Simulation summary

With rev-vdW-DF2, we obtain for the reaction SiHCl3* → SiCl3* + H* on Si-terminated Mo3Si(110) precovered with 14.8 F per nm² (1.35 nm² cell) (remark: the layer has a lower arrangement that the search missed; the surface itself rearranges; counts from the reactant's rearranged layer; the top may be too high, as its layer is in a higher form than the reactant's; may include a further rebuilding of the surface; the barrier may be too low, as DFT didn't follow the whole path) a Si-H distance in the transition state (breaking bond) of 1.91 Å, a magnitude of the transition state's imaginary frequency (rigid slab) of 286 cm-1, a net Bader charge on the adsorbate in the transition state of -0.18 e and a zero-point correction to the forward barrier of -0.07 eV.
Calculations on the reaction SiH2Cl2* → SiHCl2* + H* on Co/Si-terminated CoSi(100) precovered with 0.6 iPr-dad per nm² (1.56 nm² cell, iPr-dad: 1,4-diisopropyl-1,4-diazabutadiene) with rev-vdW-DF2 yield a Si-H distance in the transition state (breaking bond) of 2.67 Å, a magnitude of the transition state's imaginary frequency (rigid slab) of 382 cm-1, a net Bader charge on the adsorbate in the transition state of -0.48 e and a zero-point correction to the forward barrier of -0.07 eV.
With rev-vdW-DF2, we obtain for the reaction SiH2I2* → SiHI2* + H* on Si-terminated tetragonal WSi2(112) precovered with 6.4 CH per nm² (1.24 nm² cell) (remark: the surface itself rearranges; the layer rearranges into a higher form than its reference, and a lower one may exist; the saddle is mainly another motion than the bond's breaking) a Si-H distance in the transition state (breaking bond) of 1.53 Å, a magnitude of the transition state's imaginary frequency (rigid slab) of 73 cm-1, a net Bader charge on the adsorbate in the transition state of -0.29 e and a zero-point correction to the forward barrier of -0.09 eV.